r²SCAN predicts that Y substituting for Ga at an undissociated basal screw dislocation in gallium nitride [No. 186] (Burgers vector 1/3⟨11-20⟩, line along ⟨11-20⟩, core structure: shuffle set, in the middle of a six-membered ring, one defect per 12.7 Å of line) has a nearest-neighbor distance of Y at the dislocation core, charge state 0 of 2.24 Å, a Löwdin charge on Y at the dislocation core in charge state 0 of 1.13 e, a distance from the dislocation core center to the most stable site, q = 0 of 1.2 Å and an excess Voronoi volume of its most stable site in the clean dislocation core, for charge state 0 of 2.1 %.